Computed values

* bare (110)-oriented molybdenum surface, S atom (bonded to 3 O and C) of intact adsorbed MeSO3H, surface coverage 0.89 nm⁻²: PBEsol ΔSCF on r²SCAN+rVV10 geometries (remark: not checked against measurements; at best metastable, as a reacted form is lower) core-level S 2p3/2 binding-energy shift (relative to S bonded to 3 O and C in gaseous MeSO3H, after adding the adsorbate-free surface's work function) -0.73 eV
* densified amorphous SiO2, one HF molecule: transition-state theory on r²SCAN+rVV10 (remark: not checked against measurements; the glass is a bond-switching model; uncertain by an order of magnitude or more; a real film may be far more permeable; in some cells a lower path may be missing) log₁₀[P/(mol m⁻¹ s⁻¹ Pa⁻¹)] for the dilute gas at 200 °C, 5-cell median -21.8, log₁₀[P/(mol m⁻¹ s⁻¹ Pa⁻¹)] for the dilute gas at 400 °C, 5-cell median -19.9, log₁₀[P/(mol m⁻¹ s⁻¹ Pa⁻¹)] for the dilute gas at 900 °C, 5-cell median -17.8
* ZnInGaO₄ (R3m), cobalt on the indium site, ordered cell, neutral defect: DFT (PBEsol) (remark: its small supercell probably lowers the symmetry) Co–O distance to the 4 nearest O neighbors 1.98 Å, spring constant along the Co–O axis for each of the 4 nearest O atoms 3.3 eV/Å², interatomic distance r between Co and its 5th–6th closest O atoms 1.98 Å, radial spring constant between cobalt and the 5th to 6th closest oxygen atoms 2.8 eV/Å²
* amorphous phase of In-Ga-Zn-O with 4:2:3 cation stoichiometry, O atom (bonded to 3 In and 1 Zn; 2.90 Å from the defect) at an O vacancy holding one H (charge +1; as H on metal; the missing O was bonded to 1 In, 1 Ga and 2 Zn; nearest metals Zn at 1.8 Å, Zn at 2.1 Å, In at 2.5 Å, Ga at 2.9 Å and Zn at 3.4 Å): r2SCAN meta-GGA (remark: not checked against measurements; a learned potential made the glass; without the cell's charged background, about 0.2 eV higher per unit of positive charge; with the core hole its sign may differ) O 1s BE shift (initial state only) vs. mean O BE of the defect-free film -0.28 eV, initial-state contribution to the O 1s binding energy shift, referenced to the same atom with no defect present 0.06 eV
* solid Sc(iPr-guan)3, molecular crystal, space group P1̄, Z = 2 in the primitive cell: r²SCAN+rVV10//rev-vdW-DF2 (remark: the same calculation in rev-vdW-DF2 missed its lab check on differences between like compounds) electronic sublimation energy (no vibrational corrections) 158.8 kJ/mol, sublimation enthalpy ΔH_sub at 298 K 155.5 kJ/mol
* RuSi (Pm-3m), Si on Ru's site: r2SCAN meta-GGA relaxation volume in a 216-site supercell 3.4 Å^3, shortest defect–Si distance 2.58 Å, net atomic charge of the Si defect atom from Bader analysis -0.05 e
* wurtzite AlN with 50% Er on the cation sublattice, zero external stress, random alloy modelled by one Al₂₄Er₂₄N₄₈ SQS, no domain walls: HSE06 hybrid DFT (remark: not checked against measurements) 33 component of the piezoelectric stress tensor e 2.61 C/m², 31 component of the piezoelectric stress tensor e -0.73 C/m², 15 component of the piezoelectric stress tensor e -0.22 C/m², clamped-film piezoelectric coefficient e31,f -2.52 C/m²
* Na adatom on a free-standing 1T-TiS₂ monolayer with a nearest-neighbour S divacancy across the layer, one vacancy in the top and one in the bottom face: RPBE on r²SCAN+rVV10 geometries (remark: the same calculation in r2SCAN+rVV10 missed its lab check; includes a lasting relaxation of the sheet; the empty opening is metastable) maximum binding energy over all sites, relative to the free atom (positive = bound) 2.53 eV, saddle-point energy for passing through, measured from the free-atom limit -0.56 eV, energy at the global minimum site vs. adatom on the pristine sheet 0.06 eV, transition-state energy for passing through the sheet, relative to an adatom on the pristine sheet 2.03 eV